Compound, System, Method, Remark, +1/0 trap level above the GaAs valence band edge [eV], 0/-1 trap level above the GaAs valence band edge [eV]
a Ga dangling bond (backed by three As) near the interface of HfO2 on GaAs(110), "0.9 Å into the GaAs from interface 2, the lower (110) face of GaAs against HfO2", TASK, one site in one model; the same calculation in HSE06 failed its lab check on Si and SiC, 0.96, 1.18